Within r2SCAN, a Zn atom (with a share of the trapped electrons; neighbours O at 1.91, 1.94 and 2.07 Å; nearest metal In at 2.66 Å; 1.99 Å from the defect) at an O vacancy holding one H (charge -1; as H on metal; the missing O was bonded to 1 In and 3 Zn; nearest metals In at 1.6 Å, In at 1.8 Å, Zn at 2.0 Å, Zn at 3.6 Å and In at 3.9 Å) in a-InGaZnO<sub>4</sub> obtained at a quenching rate of 270 K ps⁻¹ (remark: a learned potential made the glass; metals trap two of the electrons, and in HSE06 such forms are almost never as stable as charge +1; includes a lasting rearrangement of the glass) is found to have a s-electron gain inside the atomic sphere vs. the same atom with no defect of 0.04.